First-principles data

With RPBE//r²SCAN+rVV10, we obtain for the reaction WF6 → WF5* + F* (dissociative adsorption) on uncovered TiN(100) surface (cell cross-section 1.16 nm² parallel to the surface) (remark: not checked against measurements; its electronic state is in doubt; the path was followed in a higher electronic state) a reaction energy from separated reactants to product of -2.70 eV. With HSE06-D3(BJ)//r²SCAN+rVV10 with a CCSD(T) cluster correction, we obtain for the reaction O-Al(iBu)2* → O-AlH(iBu)* + Me2C=CH2 (β-hydride elimination; following O-H* + Al(iBu)3 → O-Al(iBu)2* + isobutane; the grafted Al is bonded to one O and one OH of the surface) on α-cristobalite SiO2(101) with 4.9 single silanols per nm² (1.63 nm² cell) (remark: not checked against measurements; a higher saddle may lie on the way; the path ends above the lowest product, and the step's own rise may be far lower) an effective activation barrier E$_{eff}$ (maximum height of any state above any preceding state, desorption included) of 2.02 eV. Calculations on anatase TiO$_2$:P,N (1 P replacing Ti, 1 N replacing O, 16-formula-unit cell) (stress-free P1 structure, lowest-energy arrangement identified, parent anatase axes, a ≤ b) with DFT (LDA) (remark: not checked against measurements) yield an a of 3.708 angstrom, a lattice parameter b of 3.757 angstrom, a c of 9.552 angstrom, a cell volume divided by the number of formula units of 33.27 Å^3 and a maximum absolute deviation of the lattice angles α, β, γ from 90° of 0.2 deg. With PBEsol at r²SCAN's lattice, we obtain for Sc$_\text{Ga}$-Be$_\text{i}$ in wurtzite GaN (charge +2, Cs symmetry, local vibrational mode: the 3rd highest of 7, mostly of atoms other than the defect's Be, in a phonon gap) (remark: its lab check passed, but had no case like this) a harmonic wavenumber of 492 cm^-1. Calculations on Cl interstitial in 3:1:1 (In:Ga:Zn) amorphous In-Ga-Zn oxide with HISS (remark: a learned potential made the glass; not checked against measurements; a lower hop is often missed; one hop doesn't show how mobile it is) yield a standard deviation across sites of the lowest single-hop activation energy of Cl, charge -1 of 0.64 eV. With r²SCAN+rVV10, we obtain for antipolar orthorhombic (Pbca) HfO2 with Al on 3.12% of the cation sites, Y on 3.12% of the cation sites and compensating vacancies on 1.56% of the O sites (stress-free, one quasi-random Hf30AlYO63 cell) a cell volume normalised by the number of cation sites of 32.94 Å^3. With r²SCAN on HSE06 geometries, we obtain for the Sc$_\text{Y}$ defect in bixbyite O$_3$Y$_2$ (charge +1, spin 1/2, on the Y site with 6 O at a mean 2.28 Å, about C1 symmetry, nucleus: O with 1 Sc at 2.18 Å and 3 Y at 2.27 to 2.38 Å, 2.85 Å from the atom with the most spin) a quadrupolar coupling constant χ of oxygen-17 of 1.52 MHz and a Voronoi spin population of the atom of 0.084 electrons. With HSE06-D3(BJ)//r²SCAN+rVV10 with a ωB97M-V cluster correction, we obtain for the etch step (*Ge)2(*GeH)GeH + H(g) → (*Ge)(*GeH)GeH2 + *Ge• (H• breaking the Ge-Ge back bond) on mono-H-terminated Ge(100)-(2×1) (one H bonded to each dimer atom) (simulation cell with a 1.28 nm² cross-section parallel to the surface) (remark: not checked against measurements) a reaction energy relative to the separated reactants of -1.03 eV.